LiZn2InSe4 in P-42m was studied in derived from G0W0 with the Wannier-Mott model (from r²SCAN), where its theoretical mismatch between the optical gap and 2.5 eV equals 0.05 eV.